Calculated properties

| Compound | System | Theory | Remark | Ga 2p core-level shift (CLS) from the mean Ga binding energy in the pristine film [eV] |
|---|---|---|---|---|
| amorphous Ga-Zn oxide (Ga:Zn = 5:1) | Ga atom (with a share of the trapped electrons; neighbours O at 1.84, 1.92 and 1.98 Å; nearest metal Ga at 2.40 Å; 1.66 Å from the defect) at an O vacancy holding one H (charge -1; as H on metal; the missing O was bonded to 3 Ga; nearest metals Ga at 1.6 Å, Ga at 1.7 Å, Ga at 2.1 Å, Ga at 3.2 Å and Ga at 3.6 Å) | r²SCAN ΔSCF | not checked against measurements; a learned potential made the glass; metals trap two of the electrons; without the cell's charged background, about 0.2 eV higher per unit of positive charge | -0.22 |